r2SCAN+rVV10 gives a (10-14)-oriented surface of CdAlBiTe (space group R3m) a specific surface energy of 0.58 J/m². r2SCAN+U gives Ba<sub>3</sub>Ru<sub>2</sub>O<sub>9</sub> (space group C2/c) a K<sub>0</sub> of 73 GPa. r2SCAN+rVV10 gives the (001) surface of Mn2Pd5Sn (space group Pbam) a specific surface energy of 1.81 J/m². r²SCAN gives GdIrIn (space group P-62m) a ρ of 11.93 g/cc, a ΔE vs. competing phases of -11 meV atom⁻¹, a cohesive energy of the solid of 5.28 eV atom⁻¹ and a D(E<sub>F</sub>) of 0.65 per eV per atom. r2SCAN+U predicts that Fe<sub>7</sub>O<sub>4</sub>(PO<sub>4</sub>)<sub>4</sub> (space group P-1) has a magnetic moment of 0.13 μB/atom. r²SCAN predicts that the (111) surface of MnGaAl2 (space group I4/mmm) has a specific surface energy of 1.03 J/m². r²SCAN predicts that a (010)-oriented surface of Ho<sub>5</sub>SiSe<sub>5</sub> (space group C2/m) has an electron work function of 3.43 eV. HSE predicts that CsO<sub>3</sub> (space group P2<sub>1</sub>/c) (remark: the magnetic order is undecided) has a site magnetic moment (max.) of 0.30 μ_B, a spontaneous magnetization of 0.00 T and an energy of the lowest non-ferromagnetic order relative to the ferromagnetic state of 0.0 meV per magnetic atom.